Simulation summary

Task: estimate the r2SCAN+rVV10 result for Cu5CaAs3 (Cmcm).
Answer: density 6.76 g/cm³, energy above competing phases 22 meV/atom, cohesive energy 3.87 eV/atom and states at Fermi level 0.33 per eV per atom

Q: What does r2SCAN+U give for TiNi2Li2O5 (C2/c)?
A: The density is 4.91 g/cm³ and the energy above competing phases is 43 meV/atom.